Calculated properties

[r2SCAN+rVV10] LuPt2Cu3 [R3m]: volume = 14.6 Å3/atom